First-principles data

formula & space group & functional & B0 [GPa] \\
\hline
triclinic C3H8N10O4 & P-1 & r2SCAN+rVV10 & 17 \\
TaNb & Pm-3m & r2SCAN & 189 \\